DFT (r2SCAN) gives PdAu7 (Fm-3m, #225) an E_f of -0.05 eV/atom.
DFT (PBE) predicts that NaCdP (P63mc, #186) (remark: doubtful: the gap is so narrow that the bands may be inverted) has an electron effective mass of 0.04 m_e.
WC gives Mn3AuZn2 (Cmmm, #65) ([001] axis strained by +1.6%, remaining dimensions unchanged) a magnetic moment per atom of 1.64 μB per atom.
DFT (PBEsol) gives Li3Ag3Sn2 (Pmm2, #25) (+1% (001) biaxial strain) a density of states within about 0.2 eV of the Fermi energy of 0.250 states/eV per atom, a strain energy of 0.884 meV/atom and a half-trace of the in-plane stress tensor (compression negative) of 1.012 GPa.
DFT (r2SCAN) predicts that LiAgO (I4/mmm, #139) (relaxed from I4/mmm) has a calculated smallest direct gap of 2.064 eV.
DFT (PBEsol) predicts that a 2D sheet of SnTiSe4 has a ⟨dNN⟩ of 2.583 Å, a geometric thickness (center to center of the outermost atoms) of 3.149 Å, a unit-cell parameter a of 3.578 Å, a cell parameter along the b axis of 6.523 Å and a mean distance between the tin site and the 6 closest atoms of 2.702 Å.
hybrid DFT (HSE06) predicts that Sc2InAlO6 (R3, #146) (-2% (0001) biaxial strain) has a calculated band gap Eg of 5.87 eV.
DFT (r2SCAN) gives HgLi5 (P-6m2, #187) an atomic volume of 20.7 Å3/atom.
DFT (r2SCAN) gives L12 PtAu3 (Pm-3m, #221) (uniaxially strained by +1% along [111]) (remark: doubtful: the k-mesh, or the interpolation on it, may be too coarse) a density of states within about 0.2 eV of the Fermi energy of 0.428 states/eV per atom and a Fermi velocity averaged over the Fermi surface of 7.240 10⁵ m/s.
EAM (force field) predicts that FePtPd2Ni4 (P4mm, #99) has a lowest optical-branch frequency at the BZ center (negative for an imaginary mode) of 105.9 cm-1.
rev-vdW-DF2 predicts that GeBi2Sb2Te7 (P3m1, #156) (+1.5% (0001) biaxial strain) has a strain energy of 2.875 meV/atom and a half-trace of the in-plane stress tensor (compression negative) of 0.950 GPa.
DFT (PBEsol) gives NiSi2 (P-3m1) a density of states within about 0.2 eV of the Fermi energy of 0.286 states/eV per atom.